Calculated properties

Within PBEsol, a Ta dopant on a Ti site (TaTi) (6-fold site) in titanium monoxide (TiO) (space group P-62m, hexagonal) (1 in 18) is found to have an electronic density of states near the Fermi level (within about 0.4 eV) of 0.414 states/eV per atom.
Within r²SCAN+SOC, a neutral Si-on-Pd antisite in Hf3PdNiSi3 (space group Amm2) (48-atom cell) is found to have an electronic density of states near the Fermi level (within about 0.4 eV) of 0.396 states/eV per atom.